CdZnS2 (space group P3m1), +1.5% biaxial strain in the (0001) plane by GGA-PBE -> volume per atom 24 Å³/atom